Simulation summary

With LAK on r²SCAN geometries, we obtain for an O atom (bonded to 2 In, 1 Ga and 1 Zn; to 1 In, 1 Ga and 1 Zn without the defect; 3.87 Å from the defect) at an O vacancy (charge +2; the missing O was bonded to 1 In, 1 Ga and 2 Zn; nearest metals Ga at 2.2 Å, In at 2.4 Å, Zn at 2.7 Å, Zn at 2.9 Å and Ga at 3.3 Å) in a-InGaZnO4 obtained at a quenching rate of 270 K ps⁻¹ (remark: such values missed their lab check; a learned potential made the glass) a C_Q(¹⁷O) of -2.58 MHz.